HSE06 on r2SCAN geometries predicts that a Ga atom (neighbours O at 1.81, 1.84 and 1.87 Å; H at 1.63 Å; nearest metal Zn at 3.03 Å; 1.63 Å from the defect) at an O vacancy holding one H (charge +1; as H on metal; the missing O was bonded to 2 In and 1 Ga; nearest metals Ga at 1.8 Å, In at 2.3 Å, In at 2.7 Å, Zn at 3.2 Å and In at 3.5 Å) in reduced-density amorphous InGaZnO₄ (ρ = 4.75 g cm⁻³) (remark: such values missed their lab check; a learned potential made the glass; the sign means little, as η is near 1) has a ⁷¹Ga NMR quadrupolar coupling parameter C_Q of -8.3 MHz and an asymmetry parameter of the nuclear quadrupole interaction of 0.98.